DFT results

Task: estimate the PET-MAD-S 1.6 (machine-learned potential) result for lithium silver fluoride (LiAgF2) in P4/mmm.
Answer: energy of mixing from LiF and AgF in the Fm-3m structure 218.7 meV/atom